Simulation summary

crystal; case; method; remark; harmonic vibrational wavenumber ν̃ [cm⁻¹]
SiO2(101) (α-cristobalite, 4.9 single silanols/nm²); "band of the Hf-O stretch of OH bonded to Hf (mixed with the bend of OH bonded to Hf; one mode per cell) at the reacting site before the step O-HfCl(OH)2* + H2O → O-Hf(OH)3* + HCl (earlier: HfCl4 binds at O-H and loses Cl as HCl, then H2O replaces the grafted group's Cl with OH, releasing HCl (twice)), in-plane cell area of 1.6 nm²"; PBEsol; such values missed their lab check in r2SCAN+rVV10; 628